When L12 MnNi3 (space group Pm-3m) (+1.6% biaxial strain in the (001) plane) is calculated with HSE12s, the DOS within ~0.2 eV of E<sub>F</sub> is 0.353 states/eV per atom, the spin polarisation in the vicinity of the Fermi level is -22.49 % and the maximum local spin moment is 4.272 μ_B. Experimentally, unstrained MnNi3 (Pm-3m) has an ordered moment of 3.18 μB (for Mn, ordered alloy, average Mn moment). When Mg2AgAl (space group P63/mmc) (on the lattice of Mg2PdAl) is calculated with r2SCAN, the DOS within ~0.2 eV of E<sub>F</sub> is 0.253 states/eV per atom. When NbVAu<sub>2</sub> (space group P4/mmm, #123) is calculated with optPBE-vdW, the DOS within ~0.2 eV of E<sub>F</sub> is 1.214 states/eV per atom, the ⟨v<sub>F</sub>⟩ is 3.319 10⁵ m/s, the G<sub>VRH</sub> is 52.62 GPa, the modulus of elasticity (Hill average) is 143.1 GPa, the C<sub>11</sub> is 202.8 GPa and the C<sub>12</sub> is 131.1 GPa. When GaY<sub>2</sub>Ag (space group Fm-3m, #225) (cell parameters taken from MgY<sub>2</sub>Ag) is calculated with HSE12s, the DOS within ~0.2 eV of E<sub>F</sub> is 0.491 states/eV per atom and the ⟨v<sub>F</sub>⟩ is 4.444 10⁵ m/s. When BaIrNiCu (space group R3m) (+1.6% biaxial strain in the (0001) plane) is calculated with mBEEF, the DOS within ~0.2 eV of E<sub>F</sub> is 0.679 states/eV per atom, the ⟨v<sub>F</sub>⟩ is 2.423 10⁵ m/s, the strain energy is 9.386 meV atom⁻¹ and the direction-averaged in-plane stress σ<sub>ip</sub> (positive for tension) is 4.524 GPa. When PtNi<sub>7</sub> (space group Fm-3m, #225) is calculated with AM05, the DOS within ~0.2 eV of E<sub>F</sub> is 1.631 states/eV per atom, the spin polarisation in the vicinity of the Fermi level is -75.63 % and the maximum local spin moment is 0.752 μ_B. We ran MVS on NiB (space group Cmcm) and found that its DOS within ~0.2 eV of E<sub>F</sub> is 0.282 states/eV per atom and its ⟨v<sub>F</sub>⟩ is 4.614 10⁵ m/s. We ran optB86b-vdW on CaLaPd (space group Cmcm) and found that its DOS within ~0.2 eV of E<sub>F</sub> is 0.885 states/eV per atom.